HSE06 run on MgY3N (Pm-3m, No. 221), biaxial ε∥ = +3%, (001) plane finished: calculated band gap = 0.0 eV
r²SCAN0 run on Mg2Al2S2Se3 (P-3m1, No. 164), uniaxially strained by -1.5% along [1-100] finished: calculated band gap = 3.2 eV
r²SCAN+D3(BJ) run on sulfur (S) (Cmcm, No. 63), P = 6 GPa finished: calculated band gap = 0.6 eV; vs measured: S (native sulfur, Fddd) at ambient pressure: band gap 2.6 eV (approximate)
r²SCANh run on WMo3Se8 (P-6m2, No. 187) finished: calculated band gap = 1.4 eV
TPSSh run on AlN (Fm-3m), +1.2% shear strain between [110] and [001] finished: calculated band gap = 5.7 eV; vs measured: unstrained AlN (phase not stated): band gap 6.2 eV (extrapolated to 0 K, Varshni fit)
HISS run on Rh2In3 (P-3m1, No. 164), uniaxially strained by -2.4% along [0001] finished: calculated band gap = 0.0 eV
LAK run on Zr2Pt2GaSb (I-42d, No. 122), P = 2 GPa finished: calculated band gap = 1.4 eV
AK13 run on SrZrN2 (R-3m, No. 166) finished: calculated band gap = 1.1 eV